When the [Pt(C$_{2}$H$_{3}$N$_{3}$)$_{2}$(H$_{2}$O)$_{2}$]2+ cation in aqueous media (square planar, singlet, ligand bound by 2 ring N, protonated at ring N ×2; ligand, in any protonation state: 1,2,4-triazole) is calculated with B3LYP-D4/C-PCM with no outer waters, the shortest bond length from Pt to the ligand's ring N is 1.988 Å, the longest bond length from Pt to the ligand's ring N is 1.998 Å and the bond length from Pt to water is 2.080 Å.